Computed values

CCSD(T)//ωB97X-D3(BJ) gives the gas-phase formation of MoO2(CH3)Cl and Ga(CH3)2Cl from MoO2Cl2 and Ga(CH3)3 via ligand exchange (remark: not checked against measurements) a H(products) − H(reactants) at 298 K of -26.0 kJ/mol. CCSD(T)//ωB97X-D3(BJ) predicts that the gas-phase protolysis Ni(CH2CHCH2)2 + CH3C(O)OH → Ni(CH2CHCH2)(CH3C(O)O) + CH3CHCH2 (remark: the same calculation in ωB97M-V missed its lab check on transition metals' reaction enthalpies; a large T1 diagnostic) has a H(products) − H(reactants) at 298 K of -43.0 kJ/mol. PW6B95-D3(BJ)//ωB97X-D3(BJ) gives the metathesis reaction IrCl(CO)3(g) + SiH3N(CH3)2(g) → Ir(N(CH3)2)(CO)3(g) + SiH3Cl(g) (remark: not checked against measurements) a H(products) − H(reactants) at 298 K of 52.9 kJ/mol. PW6B95-D3(BJ)//ωB97X-D3(BJ) predicts that the gas-phase abstraction Rh(EtCp)(CO)2 + H → Rh(cyclo[C(CH2CH2)CHCHCHCH])(CO)2 + H2 (remark: the same calculation in ωB97M-V missed its lab check on transition metals' reaction enthalpies) has a H(products) − H(reactants) at 298 K of -10.3 kJ/mol. ωB97M-V//ωB97X-D3(BJ) gives the gas-phase reaction MoOCl3 + N2H4 → MoO(NH2NH)Cl2 + HCl (remark: this method missed its lab check on transition metals' reaction enthalpies) a H(products) − H(reactants) at 298 K of -33.9 kJ/mol, a Gibbs free energy change for the reaction at 100 °C and 1 bar of -21.0 kJ/mol, a Gibbs free energy change for the reaction at 200 °C and 1 bar of -18.3 kJ/mol, a Gibbs free energy change for the reaction at 300 °C and 1 bar of -15.7 kJ/mol and a Gibbs free energy change for the reaction at 400 °C and 1 bar of -13.4 kJ/mol. PBE0-D3(BJ)//ωB97X-D3(BJ) gives the gas-phase reaction Hf(OH)Cl3 + H2O → Hf(OH)2Cl2 + HCl (remark: the same calculation in ωB97M-V missed its lab check on transition metals' reaction enthalpies) a H(products) − H(reactants) at 298 K of 24.8 kJ/mol. CCSD(T)//ωB97X-D3(BJ) predicts that the gas-phase reaction Ru(CH3O)F4 + CH3OH → Ru(CH3O)2F3 + HF (remark: the same calculation in ωB97M-V missed its lab check on transition metals' reaction enthalpies; a ground state's spin is unsure) has a H(products) − H(reactants) at 298 K of -34.9 kJ/mol. PW6B95-D3(BJ)//ωB97X-D3(BJ) predicts that the gas-phase protolysis Ir(cod)Cp + HCl → Ir(cod)Cl + CpH (cod: 1,5-cyclooctadiene) (remark: the same calculation in ωB97M-V missed its lab check on transition metals' reaction enthalpies) has a H(products) − H(reactants) at 298 K of 100.5 kJ/mol. PBE0-D3(BJ) predicts that the gas-phase reaction cyclo[C(CHCHO)CHCHCHCH] → cyclo[C(CHCO)CHCHCHCH] + H has a 298 K enthalpy of reaction of 289.7 kJ/mol and an entropy change on reaction at a temperature of 298 K and a pressure of 1 bar of 119 J/(mol K). PBE0-D3(BJ)//ωB97X-D3(BJ) gives the gas-phase reaction Sc(CH3O)Br2 + CH3OH → Sc(CH3O)2Br + HBr (remark: the same calculation in ωB97M-V missed its lab check on transition metals' reaction enthalpies) a H(products) − H(reactants) at 298 K of 33.0 kJ/mol. PBE0-D3(BJ)//ωB97X-D3(BJ) gives the gas-phase ligand exchange HfH2F2 + SiH4 → HfH3F + SiH3F (remark: not checked against measurements) a H(products) − H(reactants) at 298 K of 122.5 kJ/mol. r2SCAN-D4//ωB97X-D3(BJ) predicts that the gas-phase protolysis Pt(acac)2 + HN(CH3)2 → Pt(N(CH3)2)(acac) + Hacac (Hacac: acetylacetone (enol), acac: acetylacetonate) (remark: the same calculation in ωB97M-V missed its lab check on transition metals' reaction enthalpies; a species has a lower, rearranged form) has a H(products) − H(reactants) at 298 K of 126.7 kJ/mol. CCSD(T)//ωB97X-D3(BJ) predicts that the gas-phase oxidative addition RhCp + HF → RhHCpF (remark: the same calculation in ωB97M-V missed its lab check on transition metals' reaction enthalpies) has a H(products) − H(reactants) at 298 K of -123.2 kJ/mol. r2SCAN-D4//ωB97X-D3(BJ) gives the gas-phase ligand exchange CpRu(CO)2Et + BCl3 → CpRu(CO)2Cl + BCl2CH2CH3 (remark: not checked against measurements) a H(products) − H(reactants) at 298 K of -27.4 kJ/mol. ωB97M-V//ωB97X-D3(BJ) gives the protolytic cleavage of a ligand from Al(CH3)2Cl by (CH3)3CNH2 yielding Al((CH3)3CNH)(CH3)2 and HCl in the gas phase a H(products) − H(reactants) at 298 K of 75.4 kJ/mol, a Gibbs free energy change for the reaction at 100 °C and 1 bar of 89.1 kJ/mol, a Gibbs free energy change for the reaction at 200 °C and 1 bar of 93.0 kJ/mol, a Gibbs free energy change for the reaction at 300 °C and 1 bar of 96.7 kJ/mol and a Gibbs free energy change for the reaction at 400 °C and 1 bar of 100.4 kJ/mol. PW6B95-D3(BJ)//ωB97X-D3(BJ) predicts that the gas-phase protolysis HfF4 + CH3CH2OH → Hf(CH3CH2O)F3 + HF (remark: the same calculation in ωB97M-V missed its lab check on transition metals' reaction enthalpies) has a H(products) − H(reactants) at 298 K of 25.8 kJ/mol.